First-principles data

| compound | symmetry | theory | lowest q = 0 optical phonon frequency ν_opt (minus sign if imaginary) [cm^-1] | ε∞ (isotropic average) | Tr(κL)/3 at 300 K [W/mK] | lattice thermal conductivity perpendicular to the c axis at 300 K [W/mK] | lattice thermal conductivity (κxx + κyy + κzz)/3 at 300 K with one isotope per element [W/mK] | direction-averaged n(0) |
|---|---|---|---|---|---|---|---|---|
| Zn5SSe4 | I-4m2 | DFT-PBEsol | 53.28 | 7.142 | 14.48 | 16.05 | 15.05 | 2.672 |